At the HSE06 + SOC level, electrons in B20 RuGe (P213) shows a S (300 K, doping 1e+18 cm⁻³) of -768 μV/K, a S (300 K, doping 1e+19 cm⁻³) of -570 μV/K, a S (300 K, doping 1e+20 cm⁻³) of -372 μV/K and a S (300 K, doping 1e+21 cm⁻³) of -176 μV/K.
According to HSE06 + SOC, holes in BaSeO4 (Pnma) (remark: The holes are so heavy that they may hop rather than move in bands, which the calculation assumes) has a S (300 K, doping 1e+18 cm⁻³) of 737 μV/K, a S (300 K, doping 1e+19 cm⁻³) of 539 μV/K, a S (300 K, doping 1e+20 cm⁻³) of 342 μV/K and a S (300 K, doping 1e+21 cm⁻³) of 159 μV/K.
At the HSE06 + SOC level, electrons in hexagonal Rb3Bi (P63/mmc) shows a S (300 K, doping 1e+18 cm⁻³) of -51 μV/K and a S (300 K, doping 1e+19 cm⁻³) of -55 μV/K.
At the r2SCAN + SOC level, conduction electrons in BiSr4SbO (I4mm) shows a S (300 K, doping 1e+18 cm⁻³) of -339 μV/K, a S (300 K, doping 1e+19 cm⁻³) of -158 μV/K and a S (300 K, doping 1e+20 cm⁻³) of -52 μV/K.
At the r2SCAN + SOC level, electrons in PtN2S2 (C2/m) shows a S (300 K, doping 1e+18 cm⁻³) of -727 μV/K, a S (300 K, doping 1e+19 cm⁻³) of -529 μV/K, a S (300 K, doping 1e+20 cm⁻³) of -334 μV/K and a S (300 K, doping 1e+21 cm⁻³) of -151 μV/K.
At the HSE06 + SOC level, conduction electrons in lanthanum zinc palladium oxide La2ZnPdO6 (P21/c) shows a S (300 K, doping 1e+18 cm⁻³) of -600 μV/K, a S (300 K, doping 1e+19 cm⁻³) of -402 μV/K, a S (300 K, doping 1e+20 cm⁻³) of -213 μV/K and a S (300 K, doping 1e+21 cm⁻³) of -69 μV/K.
At the HSE06 + SOC level, holes in double perovskite WCaBa2O6 (Fm-3m) shows a S (300 K, doping 1e+18 cm⁻³) of 758 μV/K, a S (300 K, doping 1e+19 cm⁻³) of 559 μV/K, a S (300 K, doping 1e+20 cm⁻³) of 362 μV/K and a S (300 K, doping 1e+21 cm⁻³) of 174 μV/K.
At the r2SCAN + SOC level, holes in lead sulfide PbS (Cmcm) (remark: The undoped crystal's own electrons and holes change the coefficient by 10 μV/K or more up to 10¹⁸ per cm³ at 900 K, and the second set's often at heavier doping and lower temperature too. Those values hang on the gap, and on giving electrons and holes the same relaxation time. r2SCAN usually makes a gap too narrow. HSE06 gives these bands a gap of 1.29 eV) shows a S (300 K, doping 1e+18 cm⁻³) of 454 μV/K, a S (300 K, doping 1e+19 cm⁻³) of 266 μV/K, a S (300 K, doping 1e+20 cm⁻³) of 126 μV/K and a S (300 K, doping 1e+21 cm⁻³) of 35 μV/K.
At the HSE06 + SOC level, conduction electrons in yttrium bromide YBr3 (R-3) shows a S (300 K, doping 1e+18 cm⁻³) of -716 μV/K, a S (300 K, doping 1e+19 cm⁻³) of -518 μV/K, a S (300 K, doping 1e+20 cm⁻³) of -320 μV/K and a S (300 K, doping 1e+21 cm⁻³) of -129 μV/K.
According to HSE06 + SOC, holes in zinc beryllium oxide Zn3BeO4 (Pmn21) has a S (300 K, doping 1e+18 cm⁻³) of 581 μV/K, a S (300 K, doping 1e+19 cm⁻³) of 385 μV/K, a S (300 K, doping 1e+20 cm⁻³) of 207 μV/K and a S (300 K, doping 1e+21 cm⁻³) of 100 μV/K.
At the r2SCAN + SOC level, holes in LaSi3N5 (P212121) shows a S (300 K, doping 1e+18 cm⁻³) of 641 μV/K, a S (300 K, doping 1e+19 cm⁻³) of 444 μV/K, a S (300 K, doping 1e+20 cm⁻³) of 260 μV/K and a S (300 K, doping 1e+21 cm⁻³) of 120 μV/K.
At the HSE06 + SOC level, holes in strontium hafnium oxide SrHfO3 (Pnma) shows a S (300 K, doping 1e+18 cm⁻³) of 770 μV/K, a S (300 K, doping 1e+19 cm⁻³) of 572 μV/K, a S (300 K, doping 1e+20 cm⁻³) of 379 μV/K and a S (300 K, doping 1e+21 cm⁻³) of 200 μV/K.
According to HSE06 + SOC, holes in ZnGeP2O8 (C2/m) has a S (300 K, doping 1e+18 cm⁻³) of 563 μV/K, a S (300 K, doping 1e+19 cm⁻³) of 366 μV/K, a S (300 K, doping 1e+20 cm⁻³) of 180 μV/K and a S (300 K, doping 1e+21 cm⁻³) of 55 μV/K.
According to HSE06 + SOC, holes in Ca2Al2O5 (Ima2) has a S (300 K, doping 1e+18 cm⁻³) of 591 μV/K, a S (300 K, doping 1e+19 cm⁻³) of 393 μV/K, a S (300 K, doping 1e+20 cm⁻³) of 196 μV/K and a S (300 K, doping 1e+21 cm⁻³) of 40 μV/K.
At the HSE06 + SOC level, holes in LaSiP3 (P21/c) shows a S (300 K, doping 1e+18 cm⁻³) of 642 μV/K, a S (300 K, doping 1e+19 cm⁻³) of 444 μV/K, a S (300 K, doping 1e+20 cm⁻³) of 250 μV/K and a S (300 K, doping 1e+21 cm⁻³) of 63 μV/K.
According to r2SCAN + SOC, holes in Sn2OF5 (C2/m) has a S (300 K, doping 1e+18 cm⁻³) of 714 μV/K, a S (300 K, doping 1e+19 cm⁻³) of 516 μV/K, a S (300 K, doping 1e+20 cm⁻³) of 319 μV/K and a S (300 K, doping 1e+21 cm⁻³) of 129 μV/K.